DFT results

## PtBaRa (F-43m), (110) slab
r2SCAN+rVV10 results
surface energy per unit area: 0.57 J/m2

## BeWN2 (P63mc), (10-10) surface, another cut
r2SCAN results
surface energy per unit area: 3.82 J/m2

## A15 Mo3Si (Pm-3n), (210) slab
r2SCAN results
surface energy per unit area: 2.92 J/m2

## AuTh2Ge3 (Imm2), (112) slab
r2SCAN+rVV10 results
surface energy per unit area: 1.06 J/m2

## AcNiGe2 (Cmcm), (010) surface, no spin
r2SCAN results
surface energy per unit area: 0.91 J/m2

## Sc5Ga3 (P63/mcm), (0001) surface
PBE results
surface energy per unit area: 1.22 J/m2

## MoMgO3 (C2/m), (001) slab
r2SCAN results
surface energy per unit area: 0.89 J/m2

## Sn4Ir4Sr3 (I-43m), (211) slab
r2SCAN+rVV10 results
surface energy per unit area: 1.30 J/m2